Formula  Case  Theory  Remark  Core-level Ga 2p3/2 binding-energy shift (relative to the substrate's own line) [eV]
bare a-InGaZnO4  surface Ga atom (bonded to 3 O, and to Cl of the adsorbate; 1.9 Å below the adsorbate-free surface's top heavy atom) beside reacted BCl3 (split into BCl2 (on O and Zn) and Cl (on Ga)), at a coverage of 0.86/nm²  HSE06 ΔSCF on r²SCAN+rVV10 geometries  its lab check passed, but had no case like this; one small patch, and a learned potential made the glass; other products may be lower  0.29